First-principles data

| crystal | system | method | remark | ΔE_vac (adsorbate-covered minus adsorbate-free surface) [eV] |
|---|---|---|---|---|
| pristine monoclinic HfO2(-111) | reacted SiMe3(NHSiMe3) (split into C3H9Si (on O) and C3H10NSi (on Hf)), 0.76 nm⁻² coverage | r2SCAN on r2SCAN+rVV10 geometries | other products may be lower | -0.57 |
| amorphous SiO2 with a surface OH density of 4.1 nm⁻² | intact adsorbed Hf(OMe)4, 0.69 nm⁻² coverage | r2SCAN on r2SCAN+rVV10 geometries | one small patch, and a learned potential made the glass; the surface is metastable, as it has a lower form | -0.39 |
| dimerized Si(100) (2×1) fully covered by OH/H pairs, one per dimer, with the OH groups in line along one side of the row | intact adsorbed ZrCl4, 0.85 nm⁻² coverage | r2SCAN on r2SCAN+rVV10 geometries | - | 1.17 |